Q: What does LAK on r²SCAN geometries give for an O atom (bonded to 3 In and 1 Zn; 2.43 Å from the defect) at an O vacancy (charge 0; the missing O was bonded to 1 In and 3 Zn; nearest metals In at 1.5 Å, Zn at 2.0 Å, Zn at 2.1 Å, Zn at 2.2 Å and Ga at 3.9 Å) in glassy InGaZnO₄ (remark: such values missed their lab check; a learned potential made the glass)?
A: The quadrupole coupling C_Q of ¹⁷O is -2.17 MHz.